First-principles data

crystal	space group	case	theory	defect formation energy [eV]
Ti4Rh3	R-3	neutral missing Ti atom (next to 7 Rh and 1 Ti), 28-atom cell, Rh-rich	DFT (PBEsol)	0.93